Computed values

AlAuAg in Cmmm, no. 65; EAM (force field) (remark: doubtful: it relaxed to a cell whose proportions differ from the given one's by over 8%); energy relative to the Fmm2 order: -10.62 meV/atom
SnHgCu₂S₂Se₂ in C2, no. 5; r2SCAN0 (remark: doubtful: it includes the strain energy of another functional's geometry); energy relative to the Fmm2 order: 9.386 meV/atom
HgAg₂GeSe₂Te₂ in Ama2, no. 40; HSE (remark: doubtful: it includes the strain energy of another functional's geometry); energy relative to the Fmm2 order: 86.55 meV/atom
Li2HgSiS2Se2 in Aem2; PBE0 (remark: doubtful: it includes the strain energy of another functional's geometry); energy relative to the Fmm2 order: -0.442 meV/atom